Computed values

Compound, Symmetry, Functional, Adsorption energy of OH by BEEF-vdW [eV], Adsorption energy of Cl by BEEF-vdW [eV], Adsorption energy of Cl less that of OH by BEEF-vdW [eV]
ZnRh3Mg4(112), I4/mmm, "BEEF-vdW, on RPBE's structures", -1.47, -2.00, -0.53